Simulation summary

With PBEsol, we obtain for rhombohedral ordered SnS1.25Se0.75 in R3m (-2.25% [1-100] uniaxial strain) a volume of 24.1 Å³/atom.